Simulation summary

[r²SCAN] Sn₃Te₂Se (space group R32): theoretical density = 6.237 g/cm³, average nearest-neighbour interatomic distance = 3.119 Å, lattice constant a = 7.219 Å, cell length c = 12.22 Å, Sn-site bond length averaged over the 6 nearest neighbours = 3.155 Å
[HSE06] TiAgB (space group Cmcm): calculated energy gap = 0.00 eV